Q: What does rev-vdW-DF2 give for GeBiSb3Te7 (space group P3m1) (+1.5% biaxial strain in the (0001) plane)?
A: The volume per atom is 32.5 Å3/atom.